[r²SCAN] VPt3 [Pm-3m]: C_abs/V of a small sphere in water (400–700 nm) = 7.6 μm²/μm³, C_abs/V of a small sphere in water (700–1350 nm) = 3.5 μm²/μm³
[r²SCAN] HfPdAg [I4mm]: C_abs/V of a small sphere in water (400–700 nm) = 13 μm²/μm³, C_abs/V of a small sphere in water (700–1350 nm) = 7.0 μm²/μm³
[r²SCAN] Ag2BiSnSe4 [R3m]: C_abs/V of a small sphere in water (400–700 nm) = 9.1 μm²/μm³, C_abs/V of a small sphere in water (700–1350 nm) = 3.4 μm²/μm³
[r²SCAN] Zr4CS5 [C2/m]: C_abs/V of a small sphere in water (400–700 nm) = 15 μm²/μm³, C_abs/V of a small sphere in water (700–1350 nm) = 5.3 μm²/μm³
[r²SCAN] Mg2Rh4AlGe [P4/mmm]: C_abs/V of a small sphere in water (400–700 nm) = 18 μm²/μm³, C_abs/V of a small sphere in water (700–1350 nm) = 5.8 μm²/μm³
[r2SCAN+rVV10] Sn4Sb2AsSe [Fmm2]: C_abs/V of a small sphere in water (400–700 nm) = 9.8 μm²/μm³, C_abs/V of a small sphere in water (700–1350 nm) = 3.7 μm²/μm³
[r²SCAN] Ca3PdIn3Sn2 [P-62m]: C_abs/V of a small sphere in water (400–700 nm) = 17 μm²/μm³, C_abs/V of a small sphere in water (700–1350 nm) = 4.3 μm²/μm³
[r²SCAN] SrAgZn [Imm2]: C_abs/V of a small sphere in water (400–700 nm) = 26 μm²/μm³, C_abs/V of a small sphere in water (700–1350 nm) = 5.3 μm²/μm³
[r²SCAN] Ca2Zn6Ge3 [P-62m]: C_abs/V of a small sphere in water (400–700 nm) = 7.7 μm²/μm³, C_abs/V of a small sphere in water (700–1350 nm) = 4.3 μm²/μm³
[r²SCAN] B2 NiAl [Pm-3m]: C_abs/V of a small sphere in water (400–700 nm) = 19 μm²/μm³, C_abs/V of a small sphere in water (700–1350 nm) = 11 μm²/μm³
[r²SCAN] Ba2GeN2 [Cmce]: C_abs/V of a small sphere in water (400–700 nm) = 8.1 μm²/μm³, C_abs/V of a small sphere in water (700–1350 nm) = 5.5 μm²/μm³
[r²SCAN] La2Pd3InGe4 [P-4m2]: C_abs/V of a small sphere in water (400–700 nm) = 16 μm²/μm³, C_abs/V of a small sphere in water (700–1350 nm) = 7.4 μm²/μm³